First-principles data

compound; symmetry; case; functional; calculated VBM–CBM gap [eV]
Ti-Co-Cu compound Ti6CoCu; I4/mmm; -; HSE06 hybrid DFT; 0.00
RbInAsH; P63mc; -; r2SCAN meta-GGA; 1.11
ordered Cd0.5Zn0.5Te; Pmm2; -; DD-RSH-CAM; 1.83
calcium gold cadmium antimonide Ca3Au2Cd2Sb4; P-3m1; in the Ca3Au2Zn2Sb4 lattice; DFT-LDA; 0.00
La-Pd-Al compound LaPdAl; Pnma; in the GdPdAl lattice; DFT (PBEsol); 0.00
ordered PbSn0.5Si0.5As2; I-4; -; sX-LDA; 0.27
SrRh2SiGe; Fmm2; I4mm ordering; DFT (PBEsol); 0.00
FeCoPdMn; I-4m2; -; PBEsol+DMFT; 0.00